Computed values

At the GGA-PBEsol level, Cd6SSe3Te2 (C2/m) shows an average volume per atom of 23 Å3/atom.